At the DFT-LDA level, a freestanding sheet of WTe₂ (two monolayers in the same orientation, tellurium above tungsten) (remark: doubtful) shows an ionization potential of 4.2 eV.